Calculated properties

| crystal | system | theory | remark | result |
|---|---|---|---|---|
| amorphous SiO2 with 2.1 OSiMe3 and 2.1 OH per nm² | surface C atom (bonded to 3 H, and to O of the adsorbate; 1.9 Å below the adsorbate-free surface's top heavy atom) beside reacted RuO4 (turned into CH3O4Ru (with CH3 from the slab, on Si)), coverage 0.69 per nm² | r2SCAN ΔSCF on r2SCAN+rVV10 geometries | its lab check passed, but had no case like this; one small patch, and a learned potential made the glass; the surface is metastable, as it has a lower form; other products may be lower | core-level C 1s binding energy (from the vacuum level of the adsorbate-free surface, calibrated to one measured line) 290.63 eV |
| amorphous HfO2 with a surface OH density of 6.7 nm⁻² | C atom (bonded to 2 H, N and C; one of 2 alike) of intact adsorbed trimethyl(pyrrolidino)silane, coverage 0.84 per nm² | PBEsol ΔSCF on r2SCAN+rVV10 geometries | its lab check passed, but had no case like this; one small patch, and a learned potential made the glass | core-level C 1s binding energy (from the vacuum level of the adsorbate-free surface, calibrated to one measured line) 289.86 eV |
| bare Ru(0001) surface | C atom (in C14H17Ru; bonded to 3 C and Ru; C-C 1.43 to 1.50 Å, C-Ru 2.17 Å) of the adsorbed product of the step Ru(EtCp)2 → C14H17Ru* + H* (Ru(EtCp)2 dissociates at a C-H bond of an ethyl's CH3), coverage 0.99 per nm² | PBEsol ΔSCF on r2SCAN+rVV10 geometries | its lab check passed, but had no case like this; the product may have lower forms; the hole is probably overscreened in this small cell; a charge-transfer final state, so the main line may lie higher | core-level C 1s binding energy (from the Fermi level, calibrated to one measured line) 285.50 eV |